First-principles data

compound & symmetry & case & theory & remark & result \\
\hline
InGaZnO4 (IGZO) & P2/m, no. 10 & Li_Zn–W_In pair, Ga and Zn ordered in rows, charge 0, spin 1, on the In site with 6 O at a mean 2.19 Å, about C1 symmetry, nucleus: Zn with 4 O at 1.96 to 2.03 Å, 3.55 Å from the atom with the most spin & PBEsol on HSE06 geometries & sensitive to the k-mesh & ⁶⁷Zn electric quadrupole coupling e²qQ/h 6.79 MHz; integrated spin magnetization in the atom's Voronoi volume 0.004 electrons \\
α-aluminum oxide & R-3c, no. 167 & C_O–Zn_Al pair, charge 0, spin 1/2, about C1 symmetry, nucleus: Zn with 4 O at 1.93 to 2.11 Å, part of the defect, 2.46 Å from the atom with the most spin & r2SCAN on HSE06 geometries & this charge is never the stable one & ⁶⁷Zn electric quadrupole coupling e²qQ/h 19.7 MHz; integrated spin magnetization in the atom's Voronoi volume 0.035 electrons \\
ZnO (zinc oxide) & - & Ga_Zn–N_O pair, charge +1, spin 1/2, about Cs symmetry, nucleus: Zn with 3 O at 1.96 to 1.99 Å and 1 N at 2.00 Å, 2.0 Å from the atom with the most spin, mean of 2 alike & r2SCAN on HSE06 geometries & - & ⁶⁷Zn electric quadrupole coupling e²qQ/h 9.09 MHz; integrated spin magnetization in the atom's Voronoi volume 0.024 electrons \\
wurtzite AlN & P63mc & Zn on Al's site next to a vacancy of N, charge -1, spin 1/2, about Cs symmetry, nucleus: Zn with 3 N at 2.03 to 2.09 Å, part of the defect, 2.86 Å from the atom with the most spin & HSE06 & - & ⁶⁷Zn electric quadrupole coupling e²qQ/h 12.1 MHz; η_EFG 0.36; integrated spin magnetization in the atom's Voronoi volume 0.083 electrons; site-projected net spin of s character (PAW sphere) 0.014 electrons; l = 1 component of the spin population in the atom's PAW sphere 0.015 electrons; d-orbital spin population in the atom's PAW sphere 0.009 electrons \\